DFT results

According to rev-vdW-DF2, a bilayer of WSSe (S-W-Se from the bottom) on WSSe (Se-W-S from the bottom) midway between AbA BcB and AbA CaC stacking (sites lettered from the bottom, anions in capitals, in an applied vertical field D/ε0, positive upward, atoms held fixed) (remark: not checked against measurements) has an energy difference ΔE with respect to the AbA BcB stacking order at 2 V/nm of 16.06 meV per unit cell. According to rev-vdW-DF2, bilayer WS2 (0° twist, halfway between AbA BcB and AbA CaC) (sites labeled bottom to top, uppercase for anions, external vertical electric field D/ε0, upward taken as positive, frozen geometry) (remark: not checked against measurements) has an energy difference ΔE with respect to the AbA BcB stacking order at 2 V/nm of 14.73 meV per unit cell.